DFT results

| Crystal | Space group | Method | Calculated smallest direct gap [eV] | Hole eff. mass (directional harmonic avg.) [m0] |
|---|---|---|---|---|
| Ba3Lu2O6 | I4/mmm | HSE | 3.869 | 1.522 |